{"compound": "In0.631Ga0.369P", "space_group": "#216", "system": "disordered solid solution", "method": "DFT-HSE06", "gaps to the conduction edge at other points (L) [eV]": 2.25}